a-InGaZnO4 cooled at a rate of 3 × 10¹² K/s, Zn atom (bonded to 4 O; 2.63 Å from the defect) at interstitial H (charge -1; as a hydroxyl; nearest metals Ga at 2.4 Å, Ga at 2.4 Å, Zn at 2.6 Å, Ga at 3.2 Å and Ga at 3.3 Å) | r2SCAN (remark: not checked against measurements; a learned potential made the glass; it may ionize in a larger cell; metals trap two of the electrons, and in HSE06 such forms are almost never as stable as charge +1; without the cell's charged background, about 0.2 eV higher per unit of positive charge; with the core hole its sign may differ) | initial-state Zn 1s binding-energy shift (relative to its element's mean in the defect-free film) -0.10 eV | initial-state Zn 1s binding-energy shift (relative to the same atom without the defect) 0.15 eV
SiCl4* → SiCl3* + Cl* on Ni(111) | harmonic transition-state theory on RPBE//rev-vdW-DF2 | log10 of the backward rate constant in s⁻¹ (300 °C, per site at unit coverages) -2.2 | log10 of the reaction probability per collision from the gas (300 °C) -14.3
oxidation of the Si-Si bond in the silicon cluster model Si(SiH3)(OH)2-SiH3 by H2O2 in aqueous solution, extra explicit H2O: 2, etchant: 1 mol/L, reaction type: multistep oxidation | LC-ωPBE-D3(BJ)/SMD//B3LYP-D4 (remark: this method missed its lab check) | Gibbs energy of the reactant complex relative to the separated reactants (25 °C) 19.1 kJ/mol | Gibbs energy of the first intermediate relative to the separated reactants (adduct, 25 °C) 84.5 kJ/mol | Gibbs energy of the second intermediate relative to the separated reactants (adduct, 25 °C) 43.6 kJ/mol | Gibbs energy of the third transition state relative to the separated reactants (Si-O forms, Si-Si breaks, O-O breaks and H transfer, 25 °C) 101.2 kJ/mol | Gibbs energy of the product complex relative to the separated reactants (25 °C) -521.7 kJ/mol
clean a-Al2O3 slab, surface Al atom (bonded to 3 O, and to C of the adsorbate; 0.1 Å below the adsorbate-free surface's top heavy atom) beside reacted ZnEt2 (split into C2H5Zn (on O) and C2H5 (on Al)), coverage 0.90 × 10¹⁴ cm⁻² | PBEsol ΔSCF on r2SCAN+rVV10 geometries (remark: its lab check passed, but had no case like this; one small patch, and a learned potential made the glass; its calibration, in a metal, may not carry over; other products may be lower) | core-level Al 2p3/2 binding energy (from the vacuum level of the adsorbate-free surface, calibrated to one measured line) 78.94 eV